DFT results

GaIn2N2As [P3m1, No. 156]
functional: HSE
theoretical band gap: 0.0 eV

Sr2RuGa intermetallic [R3m, No. 160], at 1.5 GPa
functional: GGA-PBEsol
lowest optical phonon at the zone centre (negative if imaginary): 78.31 cm⁻¹

Y2Se2Te [Immm, No. 71], on the lattice of Sc2Se2Te
functional: r²SCAN
mean distance to the nearest neighbour: 2.737 Å
mean distance from the Y site to its 6 nearest neighbours: 2.808 Å

Ba2AgAuO4 [C2/m]
functional: MACE-MPA-0 (machine-learned potential)
bulk modulus: 68 GPa

BaPdSn [P63/mmc]
functional: GGA-PBEsol
resistivity times mean free path, ρλ (along c): 25.23 10⁻¹⁶ Ω m²

MoHfSi2C4 [P3m1, No. 156], +2% biaxial strain in the (0001) plane
functional: r²SCAN
volume: 13 Å³/atom

IrTeBr [P3m1, No. 156]
functional: HSE06+D3(BJ)
theoretical smallest direct gap: 2.075 eV
hole mass (harmonic mean over directions): 0.620 m_e

K3PSe3S [Cm, No. 8]
functional: r²SCAN
formation energy: -1.0 eV/atom

GaAuSSe [R3m, No. 160], on the lattice of InGaSSe
functional: r²SCAN+D4
density of states within about 0.2 eV of the Fermi level: 0.557 states/eV per atom

V2Hf2CN2 [Imm2, No. 44]
functional: BEEF-vdW
volume: 12 Å³/atom

PdNb2Se6 [C2/m], on the lattice of PdNb2S6
functional: rVV10
lowest optical phonon at the zone centre (negative if imaginary): 69.50 cm⁻¹

barium lead fluoride BaPb2F6 [Immm, No. 71]
functional: GGA-PBEsol
shear modulus (Hill average): 23.81 GPa
Young's modulus (Hill average): 64.23 GPa
Poisson's ratio (Hill average): 0.349
longitudinal speed of sound in a polycrystal: 3.856 km/s
transverse speed of sound in a polycrystal: 1.857 km/s